DFT results

Within r2SCAN+rVV10, Ag2SeO4 [Fddd] is found to have a density of 6.12 g/cm³, an energy above competing phases of -51 meV/atom and a cohesive energy of 3.49 eV/atom.
The (101) surface of Zr2Co3Ge4 [Cmce] was studied in r²SCAN, where its work function equals 4.3 eV.
Cs10NbAsS8Cl4 (110) [Imm2, No. 44] was studied in r²SCAN, where its surface energy equals 0.2 J/m2.
Zr7N8 (100) [Fm-3m, No. 225] was studied in r²SCAN, where its surface energy equals 1.4 J/m2.
LiPt7 (111) [Fm-3m, No. 225] was studied in r²SCAN, where its surface energy equals 1.7 J/m2.
Within r²SCAN, barium thiosilicate (Ba2SiS4) [P21/m, No. 11] is found to have a net moment of 0.0 μB/atom.
Within r²SCAN, quadruple perovskite NaMn7O12 (321) [Im-3, No. 204] is found to have a surface energy of 1.3 J/m2.
Within G₀W₀@r2SCAN, with the vacuum from r2SCAN, the (110) surface of Y3GaO6 [Cmc21] is found to have an electron affinity by G0W0 at the most stable face of 0.84 eV and an ionisation energy by G0W0 at the most stable face of 6.87 eV.
An interstitial sulfur atom in Fe7Pt6 [R-3m, No. 166] was studied in r²SCAN, where its binding energy of one added S atom equals -1.80 eV, its volume that one added S atom takes up equals 23.1 Å³ and its change of the cell's net moment with one S atom added equals 0.47 μB.
Experiment gives Ni2GeO4 (Fd-3m) a bulk modulus of 203 GPa. nickel germanate (Ni2GeO4) [Fd-3m, No. 227] was studied in a learned potential, Reuss's bound at 300 K, on a structure that the potential relaxed and DFT didn't, where its Reuss bulk modulus at 300 K by a learned potential equals 208.1 GPa.
Within r²SCAN, hemimorphite (Zn4Si2O7(OH)2·H2O) is found to have a net moment of 0.0 μB/atom.
NbFeBe [Imma, No. 74] was studied in r²SCAN, where its theoretical band gap equals 0.0 eV.
As measured, WS2 (P63/mmc) has a smallest direct gap of 2.0 eV (300 K, A exciton transition energy, exciton binding not added) and a density of 7.5 g/cm³ (tungstenite, hexagonal, 283 K). tungsten disulphide (WS2) [P63/mmc, No. 194] was studied in HSE06+D3, where its theoretical least direct gap equals 2.40 eV, its density equals 8.19 g/cm³ and its energy above competing phases equals -911 meV/atom.
NdTaO4 [P2/c] was studied in HSE (remark: 4f levels left out), where its theoretical least direct gap equals 5.98 eV and its theoretical band gap with spin-orbit coupling equals 5.57 eV.
Within r²SCAN, Ca3MoO6 [R3] is found to have a shear modulus of 55 GPa and a Young's modulus of 142 GPa.
Within r2SCAN+rVV10, filled skutterudite LaOs4Sb12 is found to have a volume of 24 Å³/atom.
Within r2SCAN+rVV10, a neutral copper monovacancy in Cu2HgGeTeSe3 [Cm, No. 8] is found to have a change of the net moment by a vacancy of 0.00 μB.
Within r2SCANh, HfZr2N4 [Cmcm, No. 63] is found to have a net moment of 0.0 μB/atom.
A gallium atom occupying a germanium lattice site in Ge2SiSe6 [C2/c, No. 15] was studied in r2SCAN+rVV10, against HSE06's band edges, where its defect's deepest level, from the nearer band edge equals 0.41 eV and its dopant acceptor level above the valence-band top equals 0.41 eV.
Mg3In2S6 [P-3m1, No. 164] was studied in r²SCAN, where its volume equals 22 Å³/atom.
Pd2AgAl (211) [Fm-3m, No. 225] was studied in r²SCAN, where its work function equals 4.5 eV.
Within GGA-PBEsol, B32 LiZn (100) is found to have a work function of 3.3 eV.
CuSn2As3 [Cc, No. 9] was studied in r2SCAN+rVV10, where its energy of formation equals -0.1 eV/atom.
Mg14Ag13 [Pm-3m, No. 221] was studied in r²SCAN, where its volume equals 18 Å³/atom.